Relaxed structures from a DFT study of these cases:
- an O vacancy near the interface of amorphous HfO2 on amorphous InGaZn4O7
- an O vacancy with added H near the interface of amorphous HfO2 on amorphous InGaZn4O7

They can include metastable forms and reference structures, such as a clean host or a free molecule. Learned potentials proposed many of the starting structures, and made any amorphous part.

A periodic cell (Ga11Hf40In11O156Zn44, charge +2), relaxed in r2SCAN:
262
Lattice="11 0 0 0 11 0 0 0 26.5684" pbc="T T T"
O 4.357 8.596 0.168
O 10.921 7.092 0.55
O 2.918 6.463 0.692
In 1.438 2.485 0.84
O 9.697 9.465 0.847
O 6.747 8.92 0.903
Zn 0.144 10.744 1.037
Zn 7.306 7.062 1.09
O 6.147 5.501 1.337
Zn 5.918 1.744 1.388
O 1.29 4.44 1.48
Zn 2.805 8.333 1.451
O 5.17 10.942 1.5
O 1.813 9.918 1.571
In 7.97 10.456 1.572
O 10.847 1.514 2.018
Zn 4.401 5.992 1.978
Zn 3.321 0.03 2.077
Zn 10.169 7.914 2.157
O 7.774 1.367 2.354
O 2.605 1.804 2.452
Zn 5.492 9.113 2.488
O 5.416 3.127 2.62
O 8.906 4.049 2.592
Zn 6.92 4.272 2.657
Ga 9.291 2.285 2.759
O 8.432 7.196 2.755
O 4.191 7.771 2.895
Zn 1.498 5.139 3.206
O 3.462 5.369 3.636
O 0.142 6.481 3.625
O 7.059 9.877 3.552
Zn 0.978 1.753 3.707
In 3.726 3.131 3.722
O 10.251 9.137 3.89
O 4.038 10.549 3.912
In 9.068 5.617 4.017
Zn 5.84 0.242 4.295
O 1.712 3.448 4.396
Zn 8.209 8.582 4.378
O 9.951 1.798 4.507
O 7.135 4.727 4.589
Ga 3.578 7.027 4.589
Ga 0.404 7.93 4.74
O 2.193 8.361 4.719
Zn 10.121 10.874 4.743
O 4.973 1.99 5.09
Ga 2.791 10.069 5.101
O 1.301 0.297 5.183
Zn 6.337 3.263 5.497
O 8.199 7.098 5.628
O 4.987 7.319 5.736
Zn 1.058 4.597 5.828
O 10.05 4.876 5.764
Zn 6.486 6.086 5.88
Zn 9.573 2.992 6.073
O 2.342 5.992 6.241
O 9.023 10.277 6.22
O 6.186 10.764 6.265
O 10.967 7.812 6.512
Zn 5.509 8.951 6.608
Zn 4.609 0.978 6.713
Ga 1.147 1.352 6.726
O 7.851 2.309 6.773
O 3.65 9.94 6.759
O 0.443 3.016 6.937
O 5.541 4.57 6.912
Ga 7.782 0.404 6.951
In 9.47 6.411 7.181
Zn 3.826 5.33 7.341
Zn 10.39 9.486 7.439
O 2.774 1.23 7.616
Zn 1.651 7.201 7.706
O 10.965 0.407 7.813
O 7.939 5.325 8.165
O 6.436 8.165 8.242
O 5.371 1.919 8.315
In 6.758 3.523 8.394
Ga 2.723 10.419 8.376
O 1.494 9.014 8.462
Zn 0.811 4.09 8.601
O 0.04 5.895 8.629
O 2.771 4.178 8.732
O 7.62 0.039 8.791
O 3.473 6.807 8.789
Zn 3.577 2.479 9.009
O 9.689 8.383 9
Zn 4.628 8.261 9.248
Zn 5.715 0.438 9.508
Ga 0.229 1.108 9.502
O 4.222 10.145 9.53
In 6.735 6.277 9.568
In 7.816 9.082 9.582
O 1.789 0.213 9.934
O 0.121 2.83 9.868
O 5.512 4.623 10.063
Zn 8.291 1.167 10.338
O 7.725 3.018 10.324
Ga 10.286 6.439 10.263
In 0.465 9.393 10.273
In 3.53 5.375 10.364
O 10.002 0.119 10.534
O 5.805 7.731 10.72
O 4.063 1.887 10.798
O 8.457 6.34 10.834
O 0.379 7.573 11.183
O 6.567 0.701 11.254
Zn 5.97 2.629 11.443
Zn 8.654 4.345 11.441
O 10.527 4.973 11.477
In 3.469 10.866 11.498
Zn 0.605 3.363 11.643
O 8.096 9.188 11.634
O 2.373 4.306 11.814
O 3.557 6.688 12.103
O 1.73 9.778 12.091
Zn 1.994 7.886 12.332
Zn 9.426 10.491 12.282
Zn 3.235 2.648 12.354
Ga 5.074 7.713 12.452
Zn 8.152 7.436 12.559
O 4.749 9.532 12.58
Zn 6.623 10.344 12.632
O 10.998 2.275 13.091
Zn 10.959 5.68 13.198
O 5.476 3.247 13.261
O 8.347 3.911 13.342
O 6.408 6.802 13.336
O 3.713 0.881 13.362
O 8.432 0.695 13.488
Zn 2.765 5.293 13.526
Ga 9.212 2.332 13.803
O 10.29 9.771 13.81
Zn 1.13 10.605 13.807
Zn 6.57 4.782 13.86
O 9.406 6.729 13.902
O 1.387 6.911 13.858
O 2.706 3.144 14.236
O 7.062 9.427 14.275
Zn 10.791 8.049 14.475
Zn 4.098 10.087 14.593
Hf 4.479 2.289 14.791
O 10.872 4.523 14.792
O 4.453 8.082 14.911
O 2.21 9.476 14.988
Hf 0.851 2.695 15.063
Hf 8.678 10.312 15.204
O 1.284 0.781 15.356
O 3.094 5.6 15.357
O 9.862 2.028 15.54
Hf 9.194 5.352 15.543
O 7.149 5.785 15.479
Hf 6.44 7.763 15.467
Hf 2.564 7.536 15.791
O 4.803 0.632 15.898
O 8.463 8.325 16.047
O 4.933 3.713 16.125
O 7.618 0.624 16.328
O 8.153 3.833 16.329
O 0.594 7.779 16.256
O 10.267 10.04 16.453
O 1.704 3.328 16.8
O 5.943 9.2 16.938
Hf 1.342 10.339 16.879
Hf 3.272 4.64 17.129
O 5.593 6.673 17.096
Hf 8.731 2.115 17.327
O 9.671 6.115 17.303
O 2.895 9.012 17.344
Hf 6.536 4.784 17.44
Hf 9.985 8.156 17.438
Hf 5.915 0.145 17.578
O 3.014 6.548 17.719
O 1.914 0.823 18.025
Hf 4.575 8.086 18.127
O 10.187 3.576 18.214
O 10.196 1.054 18.312
O 7.204 2.984 18.402
O 4.784 4.421 18.535
Hf 0.849 2.383 18.58
O 0.217 9.457 18.637
O 7.578 0.456 18.836
O 7.577 5.843 18.868
O 8.645 8.73 18.898
O 4.88 9.988 18.94
O 5.078 1.572 19.177
O 2.249 3.98 19.192
Hf 9.456 5.158 19.303
O 0.336 6.868 19.423
Hf 9.365 10.635 19.579
O 5.546 7.486 19.834
Hf 4.153 3.291 20.099
Hf 7.162 2.04 20.318
Hf 7.59 7.718 20.298
Hf 1.043 8.756 20.341
Hf 1.663 5.632 20.357
Hf 4.326 0.019 20.512
O 8.563 3.689 20.499
O 2.374 10.319 20.505
O 0.594 2.047 20.566
O 2.685 7.504 20.668
O 8.947 1.154 20.832
O 10.846 4.698 20.856
O 8.943 6.481 20.986
O 3.277 1.705 21.134
O 5.841 3.433 21.134
O 10.86 10.341 21.061
O 3.509 4.977 21.271
O 8.309 9.543 21.269
O 6.139 0.526 21.381
Hf 9.953 2.751 21.642
Hf 4.626 7.385 21.681
Hf 1.553 0.707 21.837
O 4.649 9.47 21.861
O 10.956 7.982 22.064
O 6.653 8.009 22.161
O 1.347 5.893 22.424
O 5.71 5.886 22.646
Hf 10.095 5.944 22.604
O 7.803 2.497 22.704
Hf 6.513 10.061 22.708
Hf 9.835 9.823 22.828
O 10.809 1.141 22.956
O 1.682 3.237 22.965
Hf 6.52 4.063 23
O 1.657 9.715 22.99
Hf 2.934 4.627 23.223
O 10.238 3.944 23.283
O 3.535 7.282 23.392
O 8.2 5.453 23.457
Hf 1.515 7.718 23.474
O 8.237 10.816 23.59
O 4.611 3.457 23.663
O 8.857 8.143 23.718
O 2.36 0.981 23.766
Hf 7.045 7.07 24.084
O 5.69 0.561 24.219
Hf 0.507 2.447 24.501
O 10.942 6.691 24.513
O 6.011 8.867 24.505
Hf 7.734 1.47 24.662
O 10.758 9.624 24.7
Hf 4.039 1.851 24.867
O 2.45 5.65 24.914
O 7.165 3.55 25.008
Zn 9.104 4.079 24.989
Hf 1.819 10.416 24.976
O 9.518 2.038 25.133
O 5.561 6.09 25.267
O 2.115 8.405 25.302
Hf 3.877 7.145 25.497
O 2.372 2.892 25.574
Hf 9.82 8.07 25.643
O 10.955 4.059 25.794
O 3.629 10.998 25.781
O 8.148 6.994 25.894
O 0.801 0.847 26.045
Hf 5.53 10.148 26.068
O 7.243 0.373 26.332
Zn 5.87 4.375 26.271
O 5.076 2.58 26.392
Hf 1.065 5.613 26.425

A periodic cell (Ga11HHf40In11O156Zn44, charge +3), relaxed in r2SCAN:
263
Lattice="11 0 0 0 11 0 0 0 26.5684" pbc="T T T"
O 4.365 8.606 0.171
O 10.929 7.099 0.56
O 2.924 6.469 0.686
In 1.448 2.497 0.831
O 6.75 8.924 0.916
O 9.699 9.471 0.855
Zn 0.144 10.753 1.032
Zn 7.307 7.066 1.096
O 6.144 5.498 1.338
Zn 5.928 1.763 1.417
Zn 2.807 8.338 1.45
O 1.31 4.447 1.471
O 1.82 9.929 1.543
O 5.189 10.955 1.514
In 7.972 10.462 1.581
O 10.854 1.524 2.007
Zn 4.397 5.993 1.972
Zn 3.33 0.03 2.06
Zn 10.159 7.913 2.161
O 7.784 1.377 2.346
O 2.612 1.804 2.438
Zn 5.495 9.113 2.497
O 8.921 4.054 2.614
Zn 6.946 4.295 2.645
O 5.467 3.107 2.72
Ga 9.3 2.287 2.755
O 8.425 7.191 2.764
O 4.196 7.765 2.891
Zn 1.482 5.132 3.203
O 3.452 5.358 3.624
O 0.132 6.463 3.638
O 7.061 9.886 3.566
Zn 0.977 1.738 3.693
In 3.7 3.131 3.708
O 10.253 9.124 3.885
O 4.033 10.528 3.903
In 9.071 5.624 4.041
Zn 5.82 0.23 4.302
O 1.689 3.439 4.39
Zn 8.204 8.579 4.383
O 9.955 1.774 4.5
O 7.135 4.738 4.599
Ga 3.574 7.013 4.575
Ga 0.406 7.919 4.737
O 2.193 8.343 4.695
Zn 10.119 10.854 4.742
O 4.919 1.962 5.107
Ga 2.783 10.05 5.088
O 1.299 0.281 5.168
Zn 6.251 3.275 5.361
O 8.19 7.1 5.635
O 4.97 7.29 5.737
Zn 1.032 4.593 5.823
O 10.029 4.875 5.802
Zn 6.483 6.082 5.902
Zn 9.576 2.979 6.045
O 2.329 5.971 6.242
O 9.033 10.221 6.223
O 6.162 10.74 6.284
O 10.99 7.805 6.509
Zn 5.475 8.924 6.599
Zn 4.603 0.964 6.733
Ga 1.139 1.334 6.705
O 7.871 2.238 6.734
O 3.616 9.905 6.762
Ga 7.787 0.342 6.933
O 0.437 2.992 6.932
O 5.515 4.535 6.905
In 9.446 6.45 7.21
Zn 3.798 5.298 7.334
Zn 10.405 9.445 7.463
O 2.764 1.207 7.61
Zn 1.621 7.168 7.718
O 10.968 0.375 7.801
In 6.835 3.451 8.236
O 7.892 5.312 8.152
O 6.367 8.108 8.229
O 5.361 1.907 8.361
Ga 2.697 10.401 8.368
O 1.457 9 8.504
Zn 0.775 4.082 8.586
O 0.051 5.889 8.631
O 2.741 4.156 8.742
O 3.439 6.771 8.804
O 7.618 10.962 8.783
O 9.57 8.172 8.897
Zn 3.536 2.454 8.993
Zn 4.596 8.225 9.242
Zn 5.737 0.345 9.444
Ga 0.202 1.11 9.475
O 4.201 10.122 9.527
In 6.671 6.177 9.588
In 7.77 8.98 9.554
O 1.781 0.241 9.937
O 0.048 2.826 9.85
O 7.741 2.997 10.183
O 5.445 4.548 10.221
Ga 10.23 6.517 10.21
Zn 8.253 1.132 10.317
In 0.54 9.457 10.347
In 3.461 5.354 10.383
O 9.994 0.085 10.51
O 5.774 7.672 10.713
O 3.955 1.919 10.828
O 8.405 6.325 10.829
Zn 5.829 2.71 11.091
O 6.497 0.757 11.228
O 0.278 7.646 11.211
Zn 8.667 4.308 11.313
O 10.505 5.018 11.43
In 3.523 10.861 11.495
Zn 0.556 3.399 11.6
O 8.057 9.188 11.602
O 2.327 4.303 11.845
O 3.526 6.687 12.115
O 1.788 9.786 12.119
Zn 1.961 7.877 12.338
Zn 9.393 10.47 12.261
Zn 3.048 2.564 12.379
Zn 8.148 7.441 12.544
Ga 5.057 7.692 12.454
O 4.779 9.522 12.569
Zn 6.623 10.369 12.615
O 0.051 2.277 13.072
O 8.304 3.808 13.197
Zn 10.899 5.686 13.17
O 6.408 6.796 13.338
O 3.732 0.866 13.385
H 6.606 2.623 13.371
O 5.74 3.077 13.402
O 8.418 0.713 13.46
Zn 2.712 5.313 13.542
Ga 9.272 2.323 13.767
O 1.347 6.895 13.843
O 10.293 9.791 13.787
Zn 1.127 10.617 13.826
Zn 6.736 4.886 13.858
O 9.38 6.736 13.916
O 2.723 3.152 14.23
O 7.086 9.443 14.269
Zn 10.782 8.065 14.47
Zn 4.078 10.054 14.58
O 10.827 4.513 14.772
Hf 4.418 2.221 14.885
O 4.46 8.089 14.901
O 2.188 9.467 15
Hf 0.85 2.716 15.081
Hf 8.698 10.332 15.209
O 1.351 0.814 15.354
O 3.077 5.612 15.37
O 9.88 1.996 15.513
O 7.2 5.833 15.516
Hf 6.448 7.802 15.489
Hf 9.241 5.421 15.624
Hf 2.551 7.544 15.815
O 4.747 0.608 15.969
O 4.913 3.699 16.121
O 8.489 8.359 16.063
O 0.576 7.708 16.241
O 7.619 0.636 16.325
O 8.192 3.857 16.3
O 10.325 10.048 16.424
O 1.715 3.35 16.79
Hf 1.378 10.385 16.905
O 5.954 9.205 16.958
Hf 3.278 4.663 17.15
O 5.578 6.678 17.088
Hf 8.745 2.133 17.318
O 9.688 6.156 17.382
O 2.899 9.026 17.351
Hf 6.548 4.797 17.451
Hf 10.023 8.198 17.463
Hf 5.931 0.153 17.625
O 3.014 6.569 17.738
O 1.943 0.874 18.035
Hf 4.581 8.087 18.148
O 10.194 3.598 18.194
O 10.207 1.071 18.301
O 7.218 2.991 18.383
O 4.797 4.431 18.535
Hf 0.851 2.414 18.599
O 0.251 9.495 18.638
O 7.595 0.466 18.845
O 7.567 5.836 18.866
O 8.667 8.756 18.907
O 4.886 9.994 18.958
O 5.101 1.578 19.182
O 2.258 4.009 19.183
Hf 9.447 5.164 19.328
O 0.374 6.919 19.443
Hf 9.385 10.658 19.599
O 5.566 7.503 19.843
Hf 4.162 3.309 20.11
Hf 7.172 2.052 20.327
Hf 7.605 7.756 20.318
Hf 1.673 5.656 20.369
Hf 1.064 8.775 20.36
Hf 4.338 0.036 20.531
O 8.572 3.692 20.492
O 2.389 10.345 20.522
O 0.594 2.061 20.568
O 2.71 7.521 20.686
O 8.958 1.172 20.84
O 10.853 4.717 20.855
O 8.947 6.498 20.987
O 3.29 1.728 21.134
O 5.854 3.45 21.134
O 10.873 10.357 21.071
O 3.506 4.965 21.288
O 8.324 9.563 21.275
O 6.154 0.547 21.393
Hf 9.96 2.769 21.661
Hf 4.643 7.406 21.699
Hf 1.566 0.735 21.856
O 4.665 9.492 21.873
O 10.972 7.991 22.073
O 6.669 8.032 22.174
O 1.357 5.897 22.433
O 5.725 5.903 22.648
Hf 10.097 5.973 22.624
O 7.818 2.52 22.703
Hf 6.527 10.082 22.725
Hf 9.861 9.836 22.848
O 1.662 3.21 22.94
O 10.813 1.149 22.966
Hf 6.522 4.077 23.009
O 1.647 9.727 23.001
Hf 2.912 4.599 23.233
O 10.242 3.969 23.291
O 3.557 7.323 23.404
O 8.206 5.465 23.467
Hf 1.534 7.724 23.484
O 8.254 10.829 23.596
O 4.613 3.464 23.669
O 8.881 8.143 23.719
O 2.395 0.979 23.772
Hf 7.058 7.086 24.095
O 5.701 0.58 24.229
Hf 0.501 2.458 24.514
O 10.954 6.702 24.523
O 6.032 8.886 24.515
Hf 7.743 1.478 24.672
O 10.763 9.646 24.723
Hf 4.054 1.861 24.887
O 2.454 5.671 24.9
O 7.164 3.553 25.011
Zn 9.104 4.096 24.996
Hf 1.833 10.426 24.989
O 9.524 2.055 25.144
O 5.575 6.101 25.27
O 2.121 8.415 25.312
Hf 3.889 7.155 25.5
O 2.377 2.921 25.552
Hf 9.831 8.083 25.657
O 3.641 0.015 25.803
O 10.959 4.073 25.798
O 8.157 7.009 25.903
O 0.813 0.867 26.043
Hf 5.542 10.157 26.082
O 7.258 0.374 26.332
Zn 5.872 4.385 26.267
O 5.068 2.599 26.431
Hf 1.073 5.628 26.422

A periodic cell (Ga11HHf40In11O156Zn44, charge +3), relaxed in r2SCAN:
263
Lattice="11 0 0 0 11 0 0 0 26.5684" pbc="T T T"
O 4.361 8.588 0.148
O 10.917 7.092 0.555
O 2.919 6.451 0.68
In 1.461 2.491 0.833
O 6.739 8.918 0.91
O 9.693 9.466 0.861
Zn 0.129 10.759 1.037
Zn 7.302 7.062 1.095
O 6.142 5.499 1.331
Zn 5.908 1.745 1.399
Zn 2.805 8.331 1.433
O 1.291 4.441 1.472
O 1.823 9.929 1.485
O 5.173 10.94 1.501
In 7.962 10.454 1.579
O 10.851 1.523 2.009
Zn 4.396 5.982 1.978
Zn 3.318 0.025 2.069
Zn 10.166 7.914 2.167
O 7.77 1.371 2.343
O 2.607 1.799 2.447
Zn 5.487 9.112 2.5
O 5.406 3.133 2.621
O 8.901 4.047 2.577
Ga 9.29 2.283 2.748
Zn 6.918 4.267 2.651
O 8.426 7.193 2.754
O 4.177 7.771 2.878
Zn 1.489 5.134 3.204
O 3.454 5.367 3.635
O 0.137 6.477 3.626
O 7.054 9.875 3.559
Zn 0.973 1.747 3.703
In 3.72 3.127 3.728
O 10.248 9.131 3.896
O 4.029 10.537 3.906
In 9.066 5.607 4.006
Zn 5.829 0.235 4.302
O 1.706 3.441 4.389
Zn 8.204 8.573 4.379
O 9.945 1.788 4.497
O 7.134 4.713 4.584
Ga 3.571 7.029 4.575
Ga 0.396 7.921 4.749
O 2.185 8.355 4.721
Zn 10.111 10.868 4.745
O 4.965 1.981 5.095
Ga 2.786 10.063 5.106
O 1.298 0.292 5.184
Zn 6.334 3.253 5.493
O 8.196 7.083 5.623
O 10.049 4.853 5.749
O 4.983 7.314 5.72
Zn 1.056 4.58 5.826
Zn 6.477 6.077 5.86
Zn 9.568 2.973 6.067
O 2.329 5.98 6.248
O 9.018 10.27 6.226
O 6.178 10.756 6.271
O 10.954 7.803 6.521
Zn 5.51 8.94 6.595
Zn 4.604 0.969 6.721
Ga 1.141 1.336 6.733
O 7.846 2.293 6.777
O 3.647 9.928 6.762
O 0.437 2.999 6.937
O 5.543 4.565 6.915
Ga 7.774 0.389 6.96
In 9.469 6.374 7.161
Zn 3.822 5.317 7.33
Zn 10.371 9.472 7.446
O 2.768 1.214 7.627
Zn 1.647 7.193 7.703
O 10.967 0.387 7.826
O 7.952 5.296 8.169
O 6.447 8.147 8.225
O 5.366 1.907 8.329
In 6.759 3.505 8.387
Ga 2.72 10.402 8.381
O 1.503 8.992 8.478
Zn 0.807 4.084 8.593
O 0.031 5.888 8.627
O 2.769 4.165 8.729
O 7.612 0.02 8.803
O 3.49 6.794 8.785
Zn 3.572 2.466 9.012
O 9.699 8.409 9.046
Zn 4.635 8.257 9.223
Zn 5.716 0.428 9.524
Ga 0.234 1.099 9.508
In 6.725 6.266 9.536
O 4.223 10.135 9.54
In 7.801 9.064 9.607
O 1.786 0.194 9.947
O 0.129 2.822 9.867
O 5.512 4.623 10.081
Zn 8.286 1.163 10.329
O 7.71 3.007 10.323
Ga 10.277 6.44 10.255
In 0.448 9.38 10.274
In 3.525 5.361 10.353
O 10.002 0.136 10.561
O 5.849 7.767 10.697
O 4.056 1.879 10.812
O 8.444 6.343 10.819
O 0.376 7.558 11.193
O 6.57 0.695 11.278
Zn 5.956 2.626 11.446
Zn 8.636 4.342 11.423
O 10.506 4.965 11.47
In 3.46 10.853 11.498
Zn 0.587 3.362 11.638
O 8.106 9.197 11.666
O 2.358 4.316 11.81
O 3.576 6.691 12.087
O 1.721 9.766 12.108
Zn 3.181 2.636 12.337
Zn 2.003 7.869 12.306
Zn 9.418 10.527 12.296
Ga 5.095 7.713 12.406
Zn 8.153 7.418 12.54
O 4.752 9.527 12.6
Zn 6.63 10.322 12.643
O 10.988 2.279 13.104
Zn 10.959 5.663 13.184
O 5.464 3.226 13.288
O 8.321 3.9 13.327
O 6.401 6.817 13.342
O 3.638 0.871 13.38
Zn 2.771 5.298 13.524
O 8.434 0.69 13.566
Ga 9.214 2.349 13.816
O 1.407 6.896 13.846
O 10.301 9.752 13.819
Zn 1.179 10.633 13.811
Zn 6.561 4.782 13.857
O 9.417 6.734 13.876
O 2.662 3.172 14.216
O 7.071 9.433 14.319
Zn 10.838 8.014 14.446
Zn 4.097 10.089 14.587
Hf 4.418 2.314 14.787
O 10.838 4.535 14.803
O 4.457 8.112 14.979
O 2.205 9.491 15.016
Hf 0.828 2.716 15.077
Hf 8.785 10.18 15.184
O 1.264 0.796 15.38
H 7.147 1.035 15.373
O 3.109 5.61 15.361
O 7.13 5.785 15.475
Hf 6.435 7.77 15.483
O 9.851 2.05 15.568
Hf 9.182 5.41 15.55
Hf 2.575 7.544 15.801
O 4.871 0.657 15.873
O 8.527 8.247 16.037
O 4.917 3.707 16.135
O 7.554 0.707 16.188
O 0.595 7.761 16.244
O 8.172 3.861 16.339
O 10.261 10.026 16.511
O 1.706 3.338 16.803
Hf 1.361 10.365 16.913
O 5.983 9.219 16.983
Hf 3.273 4.655 17.138
O 5.6 6.681 17.11
O 9.689 6.085 17.34
Hf 8.808 2.196 17.392
Hf 6.537 4.803 17.448
O 2.892 9.028 17.361
Hf 10.053 8.105 17.501
Hf 5.857 0.164 17.639
O 3.022 6.569 17.72
O 1.994 0.841 18.042
Hf 4.578 8.094 18.133
O 10.274 1.039 18.282
O 10.182 3.557 18.251
O 7.223 3.02 18.413
O 4.786 4.434 18.542
Hf 0.888 2.378 18.594
O 7.639 0.486 18.669
O 0.256 9.464 18.656
O 7.568 5.87 18.874
O 8.663 8.741 18.886
O 4.827 10.012 18.947
O 5.106 1.578 19.18
O 2.248 4.008 19.189
Hf 9.435 5.177 19.335
O 0.326 6.892 19.401
Hf 9.393 10.634 19.559
O 5.543 7.523 19.838
Hf 4.146 3.323 20.114
Hf 7.153 2.068 20.315
Hf 7.593 7.745 20.298
Hf 1.649 5.647 20.367
Hf 1.061 8.777 20.377
Hf 4.321 0.037 20.545
O 8.549 3.721 20.519
O 2.375 10.341 20.547
O 0.592 2.059 20.565
O 2.684 7.505 20.688
O 8.945 1.189 20.751
O 10.84 4.713 20.858
O 8.941 6.503 20.989
O 3.284 1.729 21.132
O 5.842 3.449 21.132
O 10.855 10.358 21.061
O 8.318 9.566 21.248
O 6.17 0.523 21.346
O 3.483 4.954 21.293
Hf 9.947 2.767 21.647
Hf 4.634 7.402 21.698
Hf 1.546 0.742 21.864
O 4.655 9.493 21.874
O 10.968 7.974 22.061
O 6.663 8.027 22.16
O 1.344 5.879 22.435
O 5.719 5.899 22.628
Hf 10.077 5.967 22.63
O 7.8 2.5 22.683
Hf 6.535 10.072 22.704
Hf 9.865 9.824 22.846
O 1.636 3.176 22.925
O 10.783 1.143 22.954
Hf 6.516 4.073 23.006
O 1.602 9.714 23.008
Hf 2.881 4.569 23.235
O 10.222 3.958 23.285
O 3.551 7.327 23.403
O 8.192 5.458 23.464
Hf 1.526 7.705 23.484
O 4.599 3.455 23.65
O 8.254 10.822 23.58
O 8.881 8.13 23.704
O 2.374 0.958 23.773
Hf 7.05 7.084 24.088
O 5.699 0.575 24.198
Hf 0.479 2.441 24.517
O 10.941 6.697 24.52
O 6.044 8.886 24.499
Hf 7.728 1.465 24.662
O 10.737 9.652 24.735
Hf 4.049 1.844 24.866
O 2.434 5.662 24.889
O 7.159 3.544 24.999
Zn 9.095 4.083 24.999
Hf 1.82 10.41 25.003
O 9.508 2.043 25.144
O 5.568 6.084 25.252
O 2.103 8.396 25.312
O 2.37 2.918 25.534
Hf 3.88 7.131 25.495
Hf 9.821 8.079 25.659
O 3.641 0 25.782
O 10.95 4.066 25.788
O 8.144 7.011 25.894
O 0.805 0.868 26.043
Hf 5.535 10.142 26.073
O 7.249 0.361 26.32
Zn 5.87 4.373 26.273
O 5.073 2.578 26.393
Hf 1.062 5.619 26.424
